DFT results

crystal & space group & system & theory & remark & W_sep(with N) − W_sep(pure) per N atom for rigid cleavage [eV] & maximum traction under rigid separation (estimated at the r2SCAN peak-traction opening) [GPa] & relative change in maximum cleavage stress with respect to the pristine crystal, estimated at the separation where the r²SCAN traction peaks [%] \\
\hline
Ru & P6₃/mmc & (0001) cleavage through a layer of interstitial N, 1 N per 4 primitive in-plane unit cells (planar density 3.95 × 10¹⁴ cm⁻²), electrically neutral cell, fracture plane between layers initially 2.13 Å apart & PBEsol on rescaled r²SCAN geometries & not checked against measurements & -1.89 & 40.2 & -4.4 \\